Calculated properties

At the PET-OMat-S (machine-learned potential) level, FeCu (No. 123) (remark: doubtful: the cell and its end members may not have kept one structure) shows an enthalpy of mixing ΔH_mix with respect to pure Fm-3m iron and Fm-3m copper of 94.07 meV atom⁻¹.